DFT results

HSE06 on r2SCAN geometries gives heavily doped AlAs (F-43m) with 1.56% substitution of As by Te ([Te] = 3.4×10²⁰ cm⁻³) (without spin-orbit coupling, periodic arrangement of neutral dopant atoms, undoped bulk r2SCAN cell dimensions) (remark: not checked against measurements) an E_F − E_C (rigid-band approximation, undoped host at the same electron concentration) of 0.224 eV and a Fermi-level density of states N(E_F) for the same number of electrons in rigid host bands of 2.5e+21 per eV per cm³.

one-shot HSE06 on r2SCAN+rVV10 orbitals and geometries gives a free-standing (111) film of 5 cation layers cut from polar orthorhombic (Pca21) Hf0.5Zr0.5O2 (polar axis c, Hf and Zr in alternate planes, with 4 × (O added as a peroxide) on each face per 45 Å² cell) (remark: not checked against measurements; the k-mesh can miss a band edge) an ionization potential E_vac − E_VBM at the positively polarized surface of 7.44 eV, an ionization energy (IE) at the face with negative polarization charge of 8.57 eV, an electron affinity of the positive polar surface of 3.48 eV, an electron affinity (EA) on the face with negative polarisation charge of 4.60 eV and a calculated electronic band gap (counting any surface states) of 4.0 eV.

transition-state theory on rev-vdW-DF2 predicts that a single Nb adatom on θ-TaN(0001), with a full layer of NH in the places of the next N (remark: the same calculation in r2SCAN+rVV10 missed its lab check on barriers; the adatom is metastable, as it's lower once it enters or rearranges the surface; it has partly or wholly broken a bond of the surface; an idealized termination; the prefactor is assumed, and may be tenfold off) has a hopping rate per path in the easiest direction at 25 °C of 4.4e-21 s⁻¹, a hopping rate per path in the easiest direction at 100 °C of 2.5e-14 s⁻¹, a hopping rate per path in the easiest direction at 250 °C of 1.4e-06 s⁻¹ and a hopping rate per path in the easiest direction at 400 °C of 0.029 s⁻¹.

r2SCAN+rVV10 predicts that the reaction Si-O + NH3 → Si-NH2 + H-O of one molecule with one Si-O bond in CaMgSi₂O₆ glass (pre-reaction complex at one 1.7 Å bond chosen for a low-energy transition state, attacked Si bonded to 5 O, leaving O bonded to 2 Si, Si–O–Si angle 126°) (remark: a learned potential made the glass; other bonds change too) has a distance of the departing oxygen atom from the attacked silicon atom of 1.71 angstrom, a distance between the attacked Si and the N of the molecule of 3.07 angstrom, a separation between the incoming molecule's N and the transferred H of 1.01 angstrom and an internuclear distance r from the migrating H to the leaving-group O of 3.00 angstrom.

r2SCAN+rVV10//rev-vdW-DF2 predicts that the reaction Ni(tmeda)(C2H5)Cl* + H* → Ni(tmeda)Cl* + C2H6* on Al-terminated Ni2Al3(10-11) (tmeda: tetramethylethylenediamine) (remark: the same calculation in rev-vdW-DF2 missed its lab check; a bond is so stretched that an adsorbate may be little more than its pieces; a pose with a barely broken bond is lower) has an activation barrier with respect to the separately adsorbed reactants of 1.69 eV.

PBEsol on r2SCAN geometries predicts that Mn migration by the vacancy mechanism in NbSi2 in P6222 (on Nb's site, paired with a vacancy of Nb) has a magnetic moment of the manganese atom in the minimum-energy configuration of 0 μ_B.

HSE06 (partly with r2SCAN force constants) + T-matrix and Boltzmann transport gives an interstitial N atom (Nᵢ) in 3C-CSi in F4̄3m (defect charge +1, spin moment 2 μ_B, phonon-electron scattering not included) (remark: the same calculation in r2SCAN missed its lab check on dopants that give free carriers; the defect's scattering is probably a little low; leaves out scattering by the defect's spin or reorientation; may not be converged in the phonon mesh; from a small supercell, whose images affect the defect strongly) a lattice thermal conductivity κ_L (300 K, 1e17 defects/cm³) of 540 W/m-K, a lattice component of the thermal conductivity at 300 K with 1 × 10¹⁸ defects per cm³ of 529 W/m-K, a phononic thermal conductivity at 300 K with 1 × 10¹⁹ defects per cubic centimetre of 455 W/m-K, a κ_latt(300 K) at a defect concentration of 1×10²⁰ cm⁻³ of 269 W/m-K and a phononic thermal conductivity at 300 K with 1 × 10²¹ defects per cubic centimetre of 119 W/m-K.

r2SCAN+rVV10 gives a gain peak (mostly the O-H stretch of hydrogen-bonded OH bonded to Si) in the infrared difference spectrum (after less before, reacting groups only, field normal to the surface, 20 cm-1 line width) of the step O-Mo(NMe2)3* → O-MoH(NMe2)2* + MeN=CH2 (earlier: Mo(NMe2)4 binds at O-H and loses NMe2 as HNMe2) on α-cristobalite SiO2(101) with 4.9 single silanols per nm² (1.6 nm² cell) (remark: such values missed their lab check in r2SCAN+rVV10; the product may have lower forms) an ω_harm of 3447 cm-1.

DFT (PBEsol) gives a single Nb adatom at an A step (with a square microfacet) of Ru(0001) (remark: the same calculation in r2SCAN+rVV10 missed its lab check on barriers) a diffusion barrier for hops on the terrace above the step of 0.474 eV, a hop barrier for an adatom attached at the step's foot, moving along the step of 0.907 eV, an interlayer hopping barrier E_a, upper step edge → lower terrace of 0.946 eV, an ES barrier for descent by hopping, E_saddle(step) − E_saddle(terrace) of 0.846 eV, a downhill exchange barrier at the step, from the upper edge of 0.335 eV and an Ehrlich–Schwoebel barrier for exchange (step-descent saddle energy minus terrace saddle energy) of 0.236 eV.

r2SCAN ΔSCF on r2SCAN+rVV10 geometries predicts that a C atom (in C5H13O2Si; bonded to 3 H and O; one of 2 alike) of the adsorbed product of the step Si-H* + Si(nPr)(OMe)3 → Si-Si(nPr)(OMe)2* + MeOH on Si(100)-(2×1) with the dangling bond of every dimer atom saturated by one H (0.85 nm⁻² coverage) (remark: not checked against measurements; the product may have lower forms) has a core-level C 1s binding-energy shift (relative to C bonded to 3 H and O in gaseous Si(nPr)(OMe)3, a mean over 3 such atoms) of -1.25 eV, an initial-state part of the C 1s shift (relative to C bonded to 3 H and O in gaseous Si(nPr)(OMe)3, a mean over 3 such atoms) of 0.44 eV and a final-state (screening) part of the C 1s shift (relative to C bonded to 3 H and O in gaseous Si(nPr)(OMe)3, a mean over 3 such atoms) of -1.69 eV.

PBEsol on HSE06 geometries predicts that the B-Sc pair (BAl–ScAl) in 2H-AlN (charge -1, spin 1/2, about C1 symmetry, nucleus: N with 1 B at 1.55 Å, 2 Al at 1.91 to 1.93 Å and 1 Sc at 2.11 Å, 2.11 Å from the atom with the most spin) has an a_iso(¹⁴N) of 25.3 MHz, a ¹⁴N anisotropic hyperfine constant b (A∥ = a + 2b) of 1.45 MHz, a quadrupolar coupling constant C_Q for nitrogen-14 of -1.58 MHz and a net spin within the atom's Voronoi cell of 0.047 electrons.

r2SCAN with HSE06 band edges predicts that Pd on Ga's site in GaAl3P4 in P-43m (an ordered alloy, with the pure elements as reservoirs) (remark: not checked against measurements) has a formation energy with the Fermi level at midgap of 2.40 eV and a favored charge state for the Fermi level at the gap center of -1 e.